With MACE-MPA-0 (machine-learned potential), we obtain for CIn₂O (No. 166) a volume of 14.1 Å³ per atom.